DFT results

GaN, Ga<sub>i</sub> by HSE06 (remark: further charges may be stable) -> emission width at 300 K (hole capture at charge +2) 0.56 eV
MgPdF6 [R-3] by r2SCAN -> nearest neighbours (Pd–F) 1.91 Å, nearest neighbours (Mg–F) 1.99 Å
Zr<sub>3</sub>O<sub>3</sub>N<sub>2</sub> [Cmcm, No. 63], H<sub>i</sub>, in the growth that favours it most by r2SCAN with HSE06 band edges (remark: further charges may be stable) -> formation energy with Fermi level in mid gap 0.66 eV
PtI<sub>3</sub> [C2/c, No. 15], O<sub>I</sub>, site 8f at 0.14 0.1 0.12 by r2SCAN+rVV10 with HSE06 band edges -> emission width at 300 K (hole capture at charge -1) 0.18 eV
sapphire (Al<sub>2</sub>O<sub>3</sub>), (Cu<sub>i</sub>–N<sub>O</sub>) defect complex by PBE0 -> transition level above valence band (+3/+2) 1.01 eV, transition level above valence band (+2/+1) 1.98 eV, transition level above valence band (+1/0) 4.19 eV
SiAsTe3 [R-3], (10-14) surface, ending in Te over AsTe and Si by r2SCAN+rVV10 -> tensile surface stress averaged over directions 0.3 N/m
Na<sub>3</sub>AgO<sub>2</sub> [Ibam, No. 72], vanadium substituting for Na, site 8g at 0 0.26 0.25 by HSE06 (remark: further charges may be stable) -> transition level above valence band (+2/0) 1.94 eV, transition level below conduction band (+2/0) 0.34 eV, transition level above valence band (0/-2) 2.25 eV, transition level below conduction band (0/-2) 0.02 eV
huntite-type terbium ferroborate(11-23), outermost layer O, subsurface 3 O, from the bulk band edges by HSE06 (remark: 4f levels left out) -> electron affinity 4.18 eV
BiSc<sub>2</sub>IrO<sub>8</sub>(100) surface [Cmmm, No. 65], outermost layer O, subsurface O by r2SCAN -> outer atoms move out from slab middle (O) -0.12 Å
Ti<sub>4</sub>VRh<sub>3</sub>(100) surface [I4/mmm, No. 139], outermost layer Ti<sub>4</sub>VRh<sub>3</sub>, subsurface Ti<sub>4</sub>VRh<sub>3</sub> by r2SCAN -> outer atoms move out from slab middle (Rh) -0.16 Å, outer atoms move out from slab middle (Ti) 0.02 Å, outer atoms move out from slab middle (V) 0.05 Å
TlH<sub>2</sub>SI [Pmma, No. 51] by HSE06 -> calculated layer band gap 3.19 eV
Na<sub>8</sub>Ga<sub>2</sub>O<sub>7</sub> [P2<sub>1</sub>/c, No. 14], Mg<sub>Na</sub>, site 4e at -0.0 0.23 0.13, in the growth that favours it most by r2SCAN with HSE06 band edges (remark: further charges may be stable) -> formation energy with Fermi level at valence band top (charge +1) -2.53 eV, formation energy with Fermi level at valence band top (charge 0) 1.37 eV